{"formula": "bimolecular surface reaction of MoF6 and SiH3 adsorbates to MoF5 and SiH3F adsorbates on the (110) face of molybdenum", "xc": "harmonic transition-state theory on rev-vdW-DF2", "remark": "this method missed its lab check on barriers; only an estimate, as no saddle converged", "log10 of the site-normalized backward rate constant in s⁻¹ at unit coverages, 300 °C": -15.4}